Simulation summary

| formula | case | method | remark | result |
|---|---|---|---|---|
| amorphous Al2O3 with 7.2 × 10¹⁴ F atoms/cm² | reaction MoOCl4 → MoOCl3* + Cl*, simulation cell cross-section 1.11 nm² | r2SCAN+rVV10 | this method missed its lab check on barriers; one patch of a glass that a learned potential made; the slab has a lower form | saddle-point energy relative to the isolated reactants -0.78 eV |
| a-SiO2 slab with 4.1 surface OH per nm² | reaction O-H* + Ru(EtCp)2 → O-Ru(EtCp)* + EtCpH (Ru(EtCp)2 = bis(ethylcyclopentadienyl)ruthenium) at a full inhibitor layer of hexamethyldisilazane (bound by SiMe3(NHSiMe3) + H* → SiC3H9* + SiC3H11N; 2.8 per nm²), less one molecule per cell,, simulation cell cross-section 1.45 nm² | HSE06-D3(BJ)//r2SCAN+rVV10 | not checked against measurements; one patch of a glass that a learned potential made; the slab has a lower form | saddle-point energy relative to the isolated reactants 1.75 eV; surface reaction barrier starting from the adsorbed state 2.58 eV; final-state energy with products adsorbed, relative to reactants at infinite separation 1.01 eV; net reaction energy with reactants and products at infinite separation 2.05 eV |
| bare ruthenium(0001) | reaction HfCp(NMe2)3 → Hf(C5H5)(NMe2)2* + NMe2* (HfCp(NMe2)3 = (cyclopentadienyl)tris(dimethylamido)hafnium) at a full inhibitor layer of aniline (bound by aniline → C6H6N* + ½ H2; 1.9 per nm²), simulation cell cross-section 1.57 nm² | rev-vdW-DF2//r2SCAN+rVV10 | not checked against measurements; an unconfirmed saddle | saddle-point energy relative to the isolated reactants 1.44 eV; surface reaction barrier starting from the adsorbed state 2.38 eV; inhibitor-induced shift in transition-state energy (inhibited minus uninhibited surface, each at its best site) 3.21 eV |
| amorphous Si3N4 with 4.3 NH2 and 4.3 NH per nm² | reaction N-H* + Ru(tmm)(CO)3 → N-Ru(CO)3(tmm·H)* (Ru(tmm)(CO)3 = tricarbonyl(trimethylenemethane)ruthenium) at a full inhibitor layer of 1,2,4-triazole (bound by triazole + NH2* → C2H2N3* + NH3; 3.4 per nm²), less one molecule per cell,, 1.16 nm² cell | rev-vdW-DF2//r2SCAN+rVV10 | not checked against measurements; its edge-sharing tetrahedra may be unusually reactive; one patch of a glass that a learned potential made; the slab has a lower form | saddle-point energy relative to the isolated reactants 1.17 eV; surface reaction barrier starting from the adsorbed state 1.86 eV; inhibitor-induced shift in transition-state energy (inhibited minus uninhibited surface, each at its best site) 0.78 eV; final-state energy with products adsorbed, relative to reactants at infinite separation 0.47 eV |
| bare tungsten(110) | reaction [C2H3O2]* + MoF6 → F* + [C2H3O2]MoF5* at a full inhibitor layer of acetic acid (bound by AcOH → C2H3O2* + ½ H2; 7.4 per nm²), simulation cell cross-section 1.48 nm² | r2SCAN+rVV10 | not checked against measurements | saddle-point energy relative to the isolated reactants 1.45 eV; final-state energy with products adsorbed, relative to reactants at infinite separation -0.88 eV |
| a-HfO2 slab with 6.7 surface OH per nm² | reaction [C6H5S]* + Hf(NMe2)4 → NMe2* + [C6H5S]Hf(NMe2)3 (Hf(NMe2)4 = tetrakis(dimethylamido)hafnium) at a full inhibitor layer of benzenethiol (bound by PhSH + OH* → C6H5S* + H2O; 4.2 per nm²), less one molecule per cell,, simulation cell cross-section 1.19 nm² | ωB97M-V//r2SCAN+rVV10 | not checked against measurements; from a constrained structure, not a true saddle; one patch of a glass that a learned potential made; the true top may be higher | saddle-point energy relative to the isolated reactants -0.90 eV; surface reaction barrier starting from the adsorbed state 0.17 eV |
| bare molybdenum(110) | reaction [C2H5O]* + MoO2Cl2 → Cl* + [C2H5O]MoO2Cl* at a full inhibitor layer of ethanol (bound by EtOH → C2H5O* + ½ H2; 5.9 per nm²), simulation cell cross-section 1.54 nm² | optB88-vdW//r2SCAN+rVV10 | not checked against measurements; from a constrained structure, not a true saddle; the top may be a constrained point on the way into the layer | saddle-point energy relative to the isolated reactants -0.67 eV |